Calculated properties

Task: estimate the GGA-PBE result for a (11$\bar{2}$0)-oriented surface of ordered PbS$_{0.6}$Te$_{0.4}$ (space group #166) (8.6 Å film) (remark: doubtful: it includes the strain energy of another functional's geometry).
Answer: specific surface energy 0.2 J/m^2

Task: estimate the PET-OMAD-S (machine-learned potential) result for a (11$\bar{2}$0)-oriented surface of CuPt-type In$_{0.5}$Al$_{0.5}$P (4.0 Å film).
Answer: specific surface energy 0.7 J/m^2

Q: What does LDA give for a (101)-oriented surface of CoNiSi$_{4}$ (space group #123) (12.3 Å film) (remark: doubtful: it includes the strain energy of another functional's geometry)?
A: The specific surface energy is 1.7 J/m^2.

Q: What does Stillinger-Weber (force field) give for the (11-20) surface of HgCd2S2Se (space group P3m1) (8.4 Å film)?
A: The specific surface energy is 0.8 J/m^2.

Task: estimate the PW91 result for a (110)-oriented surface of Nb$_{2}$RhGa (space group #47) (11.6 Å film) (remark: doubtful: it includes the strain energy of another functional's geometry).
Answer: specific surface energy 1.6 J/m^2

Q: What does GGA-PBEsol give for a (001)-oriented surface of strontium zincate (space group #62) (16.9 Å film)?
A: The specific surface energy is 1.1 J/m^2.

Task: estimate the WC result for the (111) surface of LuGa3 (space group Pm-3m) (12.2 Å film) (remark: doubtful: it includes the strain energy of another functional's geometry).
Answer: specific surface energy 1.1 J/m^2

Task: estimate the PBEsol+D3 result for a (11$\bar{2}$0)-oriented surface of Al$_{2}$NP (space group #156) (6.9 Å film) (remark: doubtful: it includes the strain energy of another functional's geometry).
Answer: specific surface energy 0.7 J/m^2